Computed values

We ran r2SCAN+rVV10 on a free-standing (10-10) film of 12 cation layers cut from α (corundum, R-3c) Al2O3 (indexed on a 4.8 × 4.8 × 13.0 Å cell, with 2 NH3 taken up on each face per 62 Å² cell) (remark: not checked against measurements; sensitive to the arrangement of H) and found that its magnitude of the vacuum potential step across the slab is 0.00 eV.

We ran RPBE + defect scattering theory on interstitial C in Pt2Si (I4/mmm) (remark: not checked against measurements; a host atom left its site as it relaxed; spin-orbit coupling would change it; another form has nearly the same energy) and found that its average residual resistivity per at.% over crystal directions, dilute limit is 10.1 μΩ cm per at.%.

When Mg3Cd (P63/mmc) (r2SCAN structure) is calculated with DFT-PBEsol, the areal ballistic conductance for transport normal to the (0001) plane is 0.528 ×10¹⁵ S/m², the areal ballistic conductance for transport normal to the (101̄0) plane is 0.570 ×10¹⁵ S/m², the areal ballistic conductance for transport normal to the (112̄0) plane is 0.587 ×10¹⁵ S/m² and the areal ballistic conductance for transport normal to the (101̄1) plane is 0.575 ×10¹⁵ S/m².

We ran r2SCAN+rVV10//rev-vdW-DF2 on atomic Zn adsorbed on Ru(0001) (remark: the same calculation in rev-vdW-DF2 missed its lab check on binding energies) and found that its ΔG_ads (harmonic approximation, 200 °C, 10 Pa) is -1.11 eV, its ΔG_ads (harmonic approximation, 300 °C, 10 Pa) is -0.91 eV and its ΔG_ads (harmonic approximation, 400 °C, 10 Pa) is -0.71 eV.

We ran CCSD(T)//PBE0-D3(BJ) on the gas-phase reaction MgCl(NCO) → MgCl + NCO (remark: not checked against measurements) and found that its bond dissociation enthalpy, ΔH_298 is 458.2 kJ mol⁻¹.

We ran r2SCAN-D4//rev-vdW-DF2 on gaseous Hf2I8 in the saturated vapor over solid HfI4 (chain structure, C2/c, Z = 4 (primitive cell)) (remark: the same calculation in rev-vdW-DF2 missed its lab check on differences between like compounds; melting and decomposition are ignored; the crystal's vibrations may need more k-points) and found that its mole fraction in the saturated vapor at a total pressure of 1 Torr is 1.9e-09.

We ran RPBE ΔSCF on r2SCAN+rVV10 geometries on a C atom (bonded to 3 H and Si; one of 2 alike) of intact adsorbed SiMe2Cl2 on bare RuAl(110) surface (θ = 1.00 nm⁻²) (remark: its lab check passed, but had no case like this; at best metastable, as a reacted form is lower; the hole is probably overscreened in this small cell) and found that its C 1s binding energy (referenced to the Fermi level, calibrated to one measured line) is 285.02 eV.

We ran DFT (r2SCAN) on polar orthorhombic (Pca21) Hf₀.₅Zr₀.₅O₂ with Ga on 6.25% of the cation sites and compensating vacancies on 1.56% of the O sites (film orientation (001), +2% biaxial strain, Hf₁₅Zr₁₅Ga₂O₆₃ simulation cell, one quasi-random structure) (remark: not checked against measurements) and found that its mean static k value at fixed strain is 28.1, its film k value (static, out-of-plane, fixed strain) is 30.7, its ε∞ (mean) is 4.78, its clamped static relative permittivity along a (long axis) is 21.2, its low-frequency dielectric constant along [010], clamped cell is 32.4 and its static dielectric constant along the polar c axis at fixed strain is 30.7.

We ran DFT (r2SCAN) on V_O–Cl complex near the a-SiO₂/a-InGaZnO₄ interface, model 2 (distance from interface 1 into the amorphous InGaZnO₄: 2.3 Å) (remark: one site in one model; not checked against measurements) and found that its energy gain on capture of a free Cl atom (positive if bound) without change of the charge state +1 is 3.86 eV.

When the gas-phase dissociative ionization e⁻ + IrCp(CO)(CNMe) → IrCp(CNMe) + CO⁺ + 2 e⁻ (CNMe: methyl isocyanide) is calculated with ωB97M-V//ωB97X-D3(BJ) (remark: not checked against measurements; a ground state's spin is unsure), the thermochemical onset at 0 K is 17.04 eV.

When the reaction Si-H* + RuO4 → Si-(RuO4·H)* on β-Si3N4(0001) with 6.0 Si-H and 6.0 NH per nm² (1.50 nm² cell) is calculated with r2SCAN+rVV10 (remark: this method missed its lab check on barriers), the transition-state energy relative to the separated reactants is -0.18 eV.

When single-layer HfSe₂ stacked on polar single-layer CuInP₂Se₆ (cells: √3×√3 on 1×1, rotation: 30°, strained to fit: polar layer, its dipole: toward HfSe₂, its contact side: with Cu) is calculated with rev-vdW-DF2 with spin-orbit coupling (remark: not checked against measurements), the VBO (HfSe₂ − polar layer) is 0.171 eV, the HfSe₂ VB edge position relative to E_vac below the polar layer is -5.703 eV, the energy of the HfSe₂ conduction band minimum minus that of the polar layer is -0.437 eV and the HfSe₂ CBM referenced to the vacuum level on the polar-layer side is -5.390 eV.

When one CO molecule in amorphous SiN:H network in which H makes up 20% of the atoms (Si₄₄N₆₂H₂₆ cell) (deepest energy well in a single cell, centered 2.26 Å from the closest atom of the undisturbed matrix, with a closest contact of 2.28 Å between C and H) is calculated with rev-vdW-DF2 on r2SCAN+rVV10 geometries (remark: not checked against measurements; the glass is a bond-switching model; for the intact gas, which may also react with the glass), the solution energy E_sol (gas-phase reference, negative = bound) is 0.04 eV.

When the scandium copper silicide ScCuSi (#189) (crystal structure from r2SCAN) is calculated with PBEsol + Boltzmann transport with a constant relaxation time (remark: the same calculation in r2SCAN missed its lab check on Hall coefficients for a constant mean free path; so anisotropic that a polycrystal's value can lie far from the mean), the 295 K ordinary Hall coeff. (low field, B along a, − for electrons, + for holes) is -6.32 ×10⁻¹⁰ m³/C, the normal Hall coefficient at 295 K in a weak magnetic field parallel to c (negative for n-type conduction) is 24.5 ×10⁻¹⁰ m³/C and the direction-averaged ordinary low-field Hall coefficient RH at 295 K (negative for electrons) is 3.94 ×10⁻¹⁰ m³/C.

We ran harmonic transition-state theory on rev-vdW-DF2 on CH₃CNHCH* dissociation to CH₃CNCH* + H* at the (111) surface of iridium (remark: this method missed its lab check on barriers) and found that its base-10 logarithm of the forward reaction rate constant in s⁻¹ at 200 °C is -5.2, its base-10 logarithm of the forward reaction rate constant in s⁻¹ at 300 °C is -2.0, its base-10 logarithm of the forward reaction rate constant in s⁻¹ at 400 °C is 0.3 and its base-10 logarithm of the per-site reverse rate constant in s⁻¹ at 300 °C and unit coverages is 1.5.

We ran DFT (r2SCAN) on interstitial O in non-crystalline Ga-Zn oxide of metal ratio Ga:Zn = 1:5 (defect of charge -1, O–Ga, O–Zn and O–Zn bonds 1.80, 1.91 and 2.06 Å long, respectively) (remark: a learned potential made the glass) and found that its Bader charge on that O atom is -1.30 e.

When ZrO₂ in the polar orthorhombic Pca2_1 phase ((011) growth plane, 0% biaxial strain) is calculated with DFT (r2SCAN) (remark: not checked against measurements), the unit-cell dimension a is 5.286 angstrom, the b-axis lattice constant is 5.071 angstrom and the c-axis lattice constant is 5.097 angstrom.

When Ta migration by the interstitial mechanism in Mo2N (I41/amd) is calculated with DFT (r2SCAN) (remark: not checked against measurements; the host's order may not be its lowest; the perfect host can distort, which makes this less sure; the whole cell distorts, so it may depend on the cell's size; a lower, rearranged form of the interstitial may be missing), the true interstitial energy above the ground-state configuration on a host lattice site is 0.88 eV.

When a pair made of the F interstitial and a substitutional Li impurity at the Ga site (Fᵢ–Li_Ga) in wurtzite GaN (#186) (lowest formation energy configuration for each q) is calculated with DD-r2SCAN (remark: not checked against measurements), the lowest eigenvalue of the elastic dipole tensor in charge state -1, with the Fermi level at the VBM (positive for lattice expansion) is 6.5 eV, the elastic dipole tensor, middle principal component, q = -1, EF at VBM, positive if the defect expands the lattice is 8.1 eV and the largest elastic dipole eigenvalue at charge -1, Fermi energy at the valence-band maximum (positive if the lattice expands) is 19.9 eV.

We ran PBEsol on rescaled r2SCAN geometries on a free-standing [111] NW (diameter 0.45 nm) of Al (#225) (7 atoms in one repeat length) and found that its density of states at the Fermi level is 0.218 states/(eV atom).

When the encounter complex in the gas-phase protolytic reaction of HfF₄ with CH₃OH yielding Hf(CH₃O)F₃ and HF (spin multiplicity 1) is calculated with r2SCAN-D4//ωB97X-D3(BJ) (remark: not checked against measurements), the enthalpy change from the free reactants at 298 K is -85.9 kJ mol⁻¹.

We ran rev-vdW-DF2 on transfer of CH₂CHCH₂ from adsorbed Ni(CH₂CHCH₂) to the Ni/Si-terminated NiSi(111) surface, leaving Ni* (remark: the saddle has no imaginary mode on a rigid slab) and found that its nickel-carbon distance in the activated complex (bond being broken) is 3.09 angstrom, its net adsorbate charge at the transition state from Bader analysis is -1.11 e and its zero-point vibrational energy correction to the forward reaction barrier is 0.00 eV.

We ran r2SCAN with semicore states on a Ga atom (bonded to 4 O at 1.82 to 1.87 Å) (the highest in coupling of 3 such) in amorphous indium-gallium oxide (1:1 In:Ga) (sample 4, generated by quenching, no defect introduced) (remark: such values missed their lab check; a learned potential made the glass) and found that its ⁷¹Ga quadrupolar coupling constant C_Q is 20.4 MHz.

We ran LC-ωPBE-D3(BJ)/SMD//B3LYP-D4 on the aqueous cleavage of the Si-O bond of Si(CH2Cl)(OH)2-OSiH3 (a cluster model of a low-k film or a silane's monolayer) by OH⁻ (microsolvated by 3 extra waters, 1 mol/L etchant, associative route) (remark: this method missed its lab check) and found that its Gibbs free energy of activation ΔG‡ at 25 °C for the greatest climb from the reactants or any previously reached minimum is 56.8 kJ mol⁻¹ and its base-10 logarithm of the per-bond Eyring rate in s⁻¹ at 25 °C and an etchant concentration of 1 mol L⁻¹ is 2.8.